Computed values

compound, symmetry, system, theory, remark, result
cubic magnesium germanide (1 1 0), -, 6.7 Å slab, rSCAN, doubtful: it includes the strain energy of another functional's geometry, surface energy per unit area 0.92 J m⁻²
Ta2AlC MAX phase, P63/mmc, "Re substituting for Al, 1 in 8", r²SCAN, -, "near-Fermi-level density of states (DOS, window half-width ≈ 0.4 eV) 0.362 states/eV per atom"
monoclinic ordered Ga0.6Al0.4As0.6Sb0.4 (0 1 0), #8, 6.2 Å slab, HISS+SOC, -, valence band maximum below the vacuum level 5.54 eV
Ni2Cu13, P-1, "(100) surface, 8.1 Å film", SOGGA, -, "near-Fermi-level density of states (DOS, window half-width ≈ 0.2 eV) 0.468 states/eV per atom"
tetragonal Cu2 P1 Se4 (1 0 1), #121, 9.7 Å slab, HISS, -, "near-Fermi-level density of states (DOS, window half-width ≈ 0.2 eV) 0.557 states/eV per atom"
tetragonal Ag1 Cu2 Zn3 (1 1 0), #123, 6.0 Å slab, r²SCAN, -, work function 4.56 eV
tetragonal Ag2 Cu1 Sn1 Te4 (1 0 0), #121, 9.2 Å slab, BEEF-vdW, -, work function 5.03 eV
tetragonal Cu1 Ga1 Hg2 Te4, #121, "Pb dopant on a Cu site, 1 in every 4 substituted", r²SCAN, -, lattice constant a 6.396 Å; unit-cell edge length c 12.83 Å; average nearest-neighbor distance at the 4-coordinate dopant site 3.087 Å; atomic volume change ΔΩ/Ω_0 5.120 %
cubic Ba2 Fe1 La1 O6, #225, "K dopant on a Ba site, 1 in every 8 substituted", GGA-PBEsol, not the ground state, net spin magnetic moment per cell 13 μB; largest on-site spin moment 2.290 μB
monoclinic Mo1 Se8 V1 W2, #3, -, r2SCAN+rVV10, -, average distance from W to its 6 nearest neighbors 2.544 Å
Co1 H6 Li1 Na2, -, "(110) film, ~7 Å thick, outermost H replaced by Cl", GGA-PBEsol, -, thickness d from the bottommost to the topmost atom 8.644 Å; separation between a replacement atom and the closest atom in the rest of the thin film 2.250 Å
monoclinic ordered Mg0.5Hg0.5Te0.5Se0.5, #6, -, DFT-LDA, doubtful: it includes the strain energy of another functional's geometry, ΔH_mix relative to MgHgTe2 (Pmn21) and MgHgSe2 (Pmn21) 13.12 meV/atom
cubic ordered TaW0.5Mo0.5, #216, "Nb dopant on a Mo site, 1 in every 8 substituted", HSE, -, "near-Fermi-level density of states (DOS, window half-width ≈ 0.4 eV) 0.652 states/eV per atom"
monoclinic Ag2 Hg1 Se3 Si1 Te1 (0 1 0), #8, 16.7 Å slab, mBEEF, doubtful: it includes the strain energy of another functional's geometry, surface energy per unit area 0.17 J m⁻²
trigonal As4 Ca3 Cu2 Ni2, #164, "neutral Cu on the As site (4-fold site), relative to the pure elements, supercell of 33 atoms", r²SCAN, -, ΔE_f 2.70 eV
Sc6Sb5Se, C2/m, -, HSE, -, computed band gap 0.00 eV
orthorhombic Bi1 In2 Ir1 O8, #65, -, MACE-MPA-0 (machine-learned potential), not the ground state; without LO-TO splitting, highest-frequency Γ mode without LO–TO splitting 641 cm-1
Pt2Pd4In, C2/m, "(100) surface, 8.6 Å film", HSE, -, "near-Fermi-level density of states (DOS, window half-width ≈ 0.2 eV) 0.658 states/eV per atom"
orthorhombic ordered AuBr0.5I0.5, #67, "Co dopant on an Au site (6-fold site), 1 in every 16 substituted", DFT-LDA, -, net spin magnetic moment per cell 2.001 μB; largest on-site spin moment 1.817 μB
rhombohedral Co17 Y2, #166, "Ru dopant on a Co site (14-fold site), 1 in every 34 substituted", GGA-PBEsol, -, "near-Fermi-level density of states (DOS, window half-width ≈ 0.4 eV) 1.161 states/eV per atom; spin polarisation of the electronic states near the Fermi level -57.48 %; net spin magnetic moment per cell 49.71 μB; largest on-site spin moment 1.701 μB"
rock-salt PbTe, Fm-3m, "Sn substituting for Te, 1 in 16", GGA-PBEsol, doubtful, net spin magnetic moment per cell 0.243 μB; largest on-site spin moment 0.060 μB
ordered Mg0.25Zn0.75Te, -, "(11-20) film, ~11 Å thick, outermost Te replaced by O", HSE, -, EA 3.02 eV
monoclinic copper selenate, #15, "Te dopant on a Se site, 1 in every 6 substituted", HSE, doubtful: it includes the strain energy of another functional's geometry, substitution energy E_sub 0.00 eV
trigonal C1 N1 Nb1 Ta1, #156, "neutral Ta monovacancy (next to 3 C and 3 N), 48-atom supercell", GGA-PBEsol, -, "near-Fermi-level density of states (DOS, window half-width ≈ 0.4 eV) 0.358 states/eV per atom"